Computed values

SevenNet-l3i5 (machine-learned potential) gives Ag3TlZrS4 (P-43m) (+1% biaxial strain in the (001) plane) an E$_{strained}$ − E$_{unstrained}$ of 0.729 meV/atom and an average in-plane stress (tensile positive) of 0.411 GPa. PET-MAD-S 1.6 (machine-learned potential) gives W$_{2}$CoIr (Pmma, no. 51) ((010)-plane biaxial strain: -2.25%, cell clamped out of plane) an E$_{strained}$ − E$_{unstrained}$ of 32.73 meV/atom and an average in-plane stress (tensile positive) of -17.61 GPa. PET-MAD-S 1.6 (machine-learned potential) predicts that ZrNbSi$_{2}$Bi$_{2}$ (P4mm, no. 99) (+1.2% uniaxial strain parallel to [001]) has an E$_{strained}$ − E$_{unstrained}$ of 0.633 meV/atom and a uniaxial stress (+ tensile, − compressive) of 0.742 GPa. PET-OMat-S (machine-learned potential) gives Ti$_{4}$N$_{5}$ (I4/m, no. 87) (+3.6% shear deformation between [110] and [001]) an E$_{strained}$ − E$_{unstrained}$ of 7.089 meV/atom and a shear stress of 6.022 GPa. MACE-MPA-0 (machine-learned potential) predicts that wurtzite-stannite Ag$_{2}$HgSnSe$_{4}$ (+1% uniaxial strain parallel to [001]) has an E$_{strained}$ − E$_{unstrained}$ of 0.459 meV/atom and a uniaxial stress (+ tensile, − compressive) of 0.504 GPa. rev-vdW-DF2 gives PF$_{3}$ (Ama2, no. 40) ((100)-plane biaxial strain: +1.5%, cell clamped out of plane) an E$_{strained}$ − E$_{unstrained}$ of -0.700 meV/atom and an average in-plane stress (tensile positive) of 0.266 GPa. HSE06 gives Mo$_{2}$Cr$_{3}$C$_{2}$ (C2/m, no. 12) (+2.4% axial strain along [100] at fixed cross-section) an E$_{strained}$ − E$_{unstrained}$ of 8.965 meV/atom and a uniaxial stress (+ tensile, − compressive) of 11.61 GPa. optB88-vdW predicts that COTe (R3m, no. 160) (-1% uniaxial strain parallel to [11$\bar{2}$0]) has an E$_{strained}$ − E$_{unstrained}$ of 0.083 meV/atom and a uniaxial stress (+ tensile, − compressive) of -0.100 GPa. r2SCAN predicts that h-ZrRuP (-1% biaxial strain parallel to (11$\bar{2}$0)) has an E$_{strained}$ − E$_{unstrained}$ of 3.566 meV/atom and an average in-plane stress (tensile positive) of -3.807 GPa. vdW-DF3-opt1 predicts that In3GaAs4 (Amm2) (+4.5% biaxial strain in the (001) plane) has an E$_{strained}$ − E$_{unstrained}$ of 29.61 meV/atom and an average in-plane stress (tensile positive) of 3.634 GPa. PBEsol predicts that Hg₅SSeTe₃ (R3m) (-1.6% isotropic strain within the (0001) plane) has an E$_{strained}$ − E$_{unstrained}$ of 3.970 meV/atom and an average in-plane stress (tensile positive) of -1.253 GPa. CHGNet 0.3.0 (machine-learned potential) predicts that Pb$_{3}$SnTe$_{4}$ (C2/m, no. 12) (+0.5% biaxial strain parallel to (001)) has an E$_{strained}$ − E$_{unstrained}$ of 0.144 meV/atom and an average in-plane stress (tensile positive) of 0.114 GPa. MACE-MPA-0+D3(BJ) (machine-learned potential) predicts that epsilon-InSe (P$\bar{6}$m2, no. 187) (+1.2% uniaxial strain parallel to [11$\bar{2}$0]) has an E$_{strained}$ − E$_{unstrained}$ of 0.720 meV/atom and a uniaxial stress (+ tensile, − compressive) of 0.627 GPa. SevenNet-0 (machine-learned potential) gives MgPb$_{3}$Sn$_{2}$S$_{6}$ (P3m1, no. 156) (-0.5% biaxial strain parallel to (0001)) an E$_{strained}$ − E$_{unstrained}$ of 0.241 meV/atom and an average in-plane stress (tensile positive) of -0.303 GPa. SevenNet-l3i5+D3(BJ) (machine-learned potential) predicts that tetradymite Bi$_{2}$Te$_{2}$S (+4.5% shear deformation between [1$\bar{1}$00] and [0001]) has an E$_{strained}$ − E$_{unstrained}$ of 4.215 meV/atom and a shear stress of 0.931 GPa. r2SCAN gives Pb$_{7}$SnS$_{6}$Se$_{2}$ (C2/m, no. 12) (-1.5% biaxial strain parallel to (100)) an E$_{strained}$ − E$_{unstrained}$ of 3.270 meV/atom and an average in-plane stress (tensile positive) of -1.264 GPa. r2SCAN predicts that HfNiAl (P$\bar{6}$2m, no. 189) (-3.6% uniaxial strain parallel to [1$\bar{1}$00]) (remark: doubtful) has an E$_{strained}$ − E$_{unstrained}$ of 5.214 meV/atom. MACE-MPA-0 (machine-learned potential) predicts that In$_{4}$Al$_{3}$Sb$_{7}$ (R3m, no. 160) (+3% biaxial strain parallel to (0001)) has an E$_{strained}$ − E$_{unstrained}$ of 15.52 meV/atom and an average in-plane stress (tensile positive) of 2.367 GPa. rev-vdW-DF2 gives SnGeSSe$_{3}$ (P3m1, no. 156) ((0001)-plane biaxial strain: +2.4%, cell clamped out of plane) an E$_{strained}$ − E$_{unstrained}$ of 9.679 meV/atom and an average in-plane stress (tensile positive) of 2.212 GPa. EAM (force field) predicts that Cu$_{4}$Al (R$\bar{3}$m, no. 166) (+3.6% shear deformation between [0001] and [11$\bar{2}$0]) has an E$_{strained}$ − E$_{unstrained}$ of 2.487 meV/atom and a shear stress of 1.783 GPa. LDA gives Xe (P6$_{3}$/mmc, no. 194) (-3.6% biaxial strain parallel to (0001)) an E$_{strained}$ − E$_{unstrained}$ of 8.838 meV/atom and an average in-plane stress (tensile positive) of -0.768 GPa. rVV10 predicts that GeS$_{2}$ (P4$_{2}$/nmc, no. 137) (+2% uniaxial strain parallel to [001]) has an E$_{strained}$ − E$_{unstrained}$ of 0.590 meV/atom and a uniaxial stress (+ tensile, − compressive) of 0.511 GPa. PET-OMAD-S (machine-learned potential) predicts that HfTiGe (P4/nmm) (+1% biaxial strain in the (110) plane) has an E$_{strained}$ − E$_{unstrained}$ of 3.019 meV/atom and an average in-plane stress (tensile positive) of 2.772 GPa. SevenNet-0 (machine-learned potential) predicts that Y$_{2}$Pt$_{3}$Pd$_{3}$ (Pmmm, no. 47) ((001)-plane biaxial strain: +3%, cell clamped out of plane) has an E$_{strained}$ − E$_{unstrained}$ of 27.56 meV/atom and an average in-plane stress (tensile positive) of 7.657 GPa. PET-MAD-S 1.6+D3(BJ) (machine-learned potential) gives stannite-type Cu$_{2}$CdGeTe$_{4}$ (+3% shear deformation between [110] and [001]) an E$_{strained}$ − E$_{unstrained}$ of 2.294 meV/atom and a shear stress of 0.875 GPa. PET-MAD-S 1.6 (machine-learned potential) predicts that LiCa$_{2}$AgCl$_{6}$ (R3, no. 146) (+2% biaxial strain parallel to (0001)) has an E$_{strained}$ − E$_{unstrained}$ of 2.707 meV/atom and an average in-plane stress (tensile positive) of 0.861 GPa. PET-OMAD-S (machine-learned potential) predicts that atokite (Pd$_{3}$Sn) (-3% biaxial strain parallel to (111)) has an E$_{strained}$ − E$_{unstrained}$ of 28.59 meV/atom and an average in-plane stress (tensile positive) of -10.56 GPa. PET-OMat-S+D3(BJ) (machine-learned potential) gives C$_{18}$H$_{4}$Cl$_{4}$As$_{4}$S$_{4}$ (P$\bar{1}$, no. 2) (+3% axial strain along [001] at fixed cross-section) an E$_{strained}$ − E$_{unstrained}$ of 3.001 meV/atom and a uniaxial stress (+ tensile, − compressive) of 1.813 GPa. rev-vdW-DF2 gives Ga$_{2}$TeS (P$\bar{3}$m1, no. 164) (-0.8% uniaxial strain parallel to [1$\bar{1}$00]) an E$_{strained}$ − E$_{unstrained}$ of 0.350 meV/atom and a uniaxial stress (+ tensile, − compressive) of -0.537 GPa. MACE-MPA-0 (machine-learned potential) predicts that YAlGeO$_{5}$ (Pbam, no. 55) (+3.38% shear deformation between [100] and [001]) has an E$_{strained}$ − E$_{unstrained}$ of 3.968 meV/atom and a shear stress of 3.417 GPa. HISS predicts that Ru4CoAu4 (I4/mmm) (-3.6% biaxial strain in the (100) plane, other dimensions held) (remark: doubtful) has an E$_{strained}$ − E$_{unstrained}$ of 50.05 meV/atom and an average in-plane stress (tensile positive) of -15.36 GPa. PET-OMAD-S (machine-learned potential) predicts that zircon-type HfSiO$_{4}$ (-1.5% uniaxial strain parallel to [110]) has an E$_{strained}$ − E$_{unstrained}$ of 1.193 meV/atom and a uniaxial stress (+ tensile, − compressive) of -2.369 GPa.